Within DFT-r2SCAN, Sr₂Ir₃ZnGe₄ (space group P4̄m2) is found to have an EFG V_zz (Sr) of 2.99 ×10²¹ V/m², an asymmetry parameter η of the Sr EFG tensor of 0.64, a magnitude of e²qQ/h at the Sr site of 22.1 MHz, a Sr NQR frequency ν_NQR (highest line) of 3.55 MHz, an EFG V_zz (Zn) of 1.56 ×10²¹ V/m² and an asymmetry parameter η of the Zn EFG tensor of 0.00.
Within r2SCAN+rVV10, Tl₃YU₂Se₆ (space group C2/m) is found to have a hole effective mass along the b axis of 9.7 m0, an effective mass of holes at 9° to the bc-plane normal of 17 m0 and a valence-band hole effective mass at an angle of 9° to c of 23 m0.
BaLaAgTeSe₂ (space group Cmcm) was studied in r2SCAN+rVV10, where its occupied La 4f band center relative to the valence band maximum equals -1.18 eV, its 5s orbital population per Te atom (occupied states) equals 1.8, its occupied Te 5s band center relative to the valence band maximum equals -10.48 eV, its 5p orbital population per Te atom (occupied states) equals 4.9, its occupied Te 5p band center relative to the valence band maximum equals -1.99 eV and its 4p orbital population per Se atom (occupied states) equals 4.9.
Within r2SCAN+rVV10, Na₄SrGe₂Se₆ (space group C2) is found to have an electron effective mass m* of 0.72 m0.
Within DFT-r2SCAN, BaZn₂SnSi (space group I4mm) is found to have a shortest Zn–Si distance of 2.61 Å, a shortest Sn–Si distance of 2.69 Å and a shortest Ba–Zn distance of 3.45 Å.
NaGaH3 (space group P21/c) was studied in DFT-r2SCAN, where its average Bader volume per Na atom equals 10.2 Å3, its average Bader volume per Ga atom equals 19.6 Å3 and its average Bader volume per H atom equals 13.7 Å3.
Within DFT-r2SCAN, La₂GaGe₃ (space group Fmmm) is found to have a 4p orbital population per Ga atom (occupied states) of 2.1, an occupied Ga 4p band center relative to the Fermi level of -3.43 eV, a 4s orbital population per Ge atom (occupied states) of 1.3, an occupied Ge 4s band center relative to the Fermi level of -8.87 eV, a 4p orbital population per Ge atom (occupied states) of 2.7 and an occupied Ge 4p band center relative to the Fermi level of -3.26 eV.
Within r2SCAN+rVV10, Cs₂RbPaS₄ (space group P2/m) is found to have an energy spacing of the two uppermost valence bands of 0.32 eV.
Within r2SCAN+U+rVV10, TlFe₂PdCl₈ (space group C2/m) is found to have a shortest Fe–Cl distance of 2.18 Å, a shortest Pd–Cl distance of 2.42 Å and a shortest Tl–Cl distance of 3.15 Å.
La₃Zn₃Al₂ (space group Cmcm) was studied in DFT-r2SCAN, where its free-carrier plasma frequency equals 2.31 eV, its root-mean-square Fermi velocity equals 2.82 ×10⁵ m/s, its ρλ equals 28.7 ×10⁻¹⁶ Ω m², its ω_p,min equals 2.11 eV, its ω_p,max equals 2.61 eV and its resistivity–mean free path product along the best axis equals 25.2 ×10⁻¹⁶ Ω m².
Na4U3RuN8 (space group R-3m) was studied in r2SCAN + spin-orbit coupling, where its valence-band spin splitting equals 0.00 meV, its spin-splitting parameter α of the valence band equals 0.00 eV Å, its spin splitting of the conduction band equals 0.00 meV and its conduction-band spin-splitting coefficient α equals 0.00 eV Å.
Within DFT-r2SCAN, Rh₄CuIn₃ (space group P4/mmm) is found to have a reflectance at a wavelength of 450 nm of 50 %, a reflectance at a wavelength of 550 nm of 54 %, a reflectance at a wavelength of 633 nm of 56 % and a reflectance at a wavelength of 650 nm of 55 %.
Within DFT-r2SCAN, Ag₃OF (space group C2/m) is found to have a 44 component of the elastic stiffness tensor in Voigt notation of 17.0 GPa, a 55 component of the elastic stiffness tensor in Voigt notation of 11.1 GPa, a 66 component of the elastic stiffness tensor in Voigt notation of 8.5 GPa, a 15 component of the elastic stiffness tensor in Voigt notation of -1.1 GPa, a 25 component of the elastic stiffness tensor in Voigt notation of 1.1 GPa and a 35 component of the elastic stiffness tensor in Voigt notation of 3.5 GPa.
Y₁₂Ni₆Au (space group Im3̄) was studied in DFT-r2SCAN, where its average Bader volume per Y atom equals 19.8 Å3, its average Bader volume per Ni atom equals 25.4 Å3 and its average Bader volume per Au atom equals 44.3 Å3.
Cs₂CdBr₃Cl (space group Immm) was studied in r2SCAN+rVV10 shifted to the HSE06 gap, where its long-wavelength index of refraction equals 1.77, its ion-clamped dielectric constant equals 3.12, its index of refraction at 589 nm equals 1.81, its Δn (long-wavelength limit) equals 0.033, its birefringence value (Δn) at λ = 589 nm equals 0.038 and its Abbe number (ν_d) equals 28.
Within r2SCAN+rVV10, NaZn₂GaCl₆ (space group C2/c) is found to have an E above hull of 74 meV per atom, a cohesive energy of 2.95 eV/atom and a crystallographic density D_x of 2.82 g/cc.